DFT results

At the r²SCAN+rVV10 level, a (100)-oriented surface of orthorhombic Y₂Bi₁₂O₁₄(TeO₃)₄TeSe₂ (space group Fmm2) shows a surface energy γ of 0.25 J m⁻².